Calculated properties

crystal & symmetry & case & theory & remark & m$_{e}$* [m_0] \\
\hline
AgLi$_{3}$C$_{2}$O$_{6}$ & C2/m & under 12 GPa & GGA-PBE & doubtful & 1.05 \\
YSeH & P$\bar{6}$m2 & - & GGA-PBE & - & 0.26 \\
Ag$_{3}$BrI$_{2}$ & P$\bar{3}$m1 & - & WC & - & 0.27 \\
ordered In$_{0.5}$GaAl$_{0.5}$O$_{3}$ & Cm & biaxial ε$_{∥}$ = -1.6%, (001) plane & GGA-PBEsol & - & 0.26 \\